Computed values

ScAl7N8 [No. 8], Ga substituting for Al, ordered compound, not a random alloy, Wyckoff site 2a, 4 × N at d_avg = 1.91 Å by r²SCAN with HSE06 band edges → single stable charge state of the dopant 0.00 e
As2Se3 [No. 12], La substituting for As, Wyckoff letter i, multiplicity 4, bonded to 3 Se, mean bond length 2.47 Å by DD-RSH-CAM (remark: this method missed its lab check) → single stable charge state of the dopant 0.00 e
macedonite (PbTiO3), Mg substituting for Pb by HSE06 hybrid DFT → single stable charge state of the dopant 0.00 e
2H-WS2 [P63/mmc], interstitial Pd by DD-RSH-CAM (remark: a lower state may be missing; a further charge may be stable; this method missed its lab check) → single stable charge state of the dopant 0.00 e